{"formula": "fluorinated m-HfO2(-111), F areal density 18.3 × 10¹⁴ cm⁻²", "case": "reaction Hf* + 4 F* + Hdmae(g) → Hf vacancy + HfF3(dmae)(g) + HF(g) (dmae = 2-dimethylaminoethoxide) at a top Hf atom (originally bonded to already come out onto the surface, 6.3 Å from its site, and has 6 F), in a rebuilt form of the surface, 1.31 nm² cell", "xc": "RPBE//r²SCAN+rVV10", "remark": "r2SCAN+rVV10 missed its lab check on which materials etch; the surface has many rebuilt forms, and lower ones may exist; the surface is metastable, as it has a lower form", "overall reaction energy per atom removed [eV]": 1.18}
{"formula": "fluorinated α-Al2O3(0001), with 15.3 F per nm²", "case": "reaction Al* + 3 F* + 2 Al(CH3)3(g) → Al vacancy + 3 AlF(CH3)2(g) at a top Al atom (originally bonded to 3 O and 3 F), 1.37 nm² cell", "xc": "r²SCAN+rVV10", "remark": "this method missed its lab check on which materials etch", "overall reaction energy per atom removed [eV]": 4.32}
{"formula": "α-AlF3(01-12), five-coordinated site", "case": "reaction Al* + 3 F* + CH3CN(g) → Al vacancy + AlF3(CH3CN)(g) at a top Al atom (originally bonded to 5 F), 1.92 nm² cell", "xc": "HSE06-D3(BJ)//r²SCAN+rVV10", "remark": "not checked against measurements", "overall reaction energy per atom removed [eV]": 3.80}
{"formula": "bulk crystalline ZrF4", "sg": "C2/c", "case": "etch reaction ZrF4(s) + HI(g) → ZrF3I(g) + HF(g)", "xc": "RPBE//r²SCAN+rVV10", "remark": "only r2SCAN+rVV10 has a lab check's verdict", "overall reaction energy per atom removed [eV]": 0.73}